Within r²SCAN, Ti4CoBi2 in I4/mcm is found to have a computed band gap of 0.0 eV.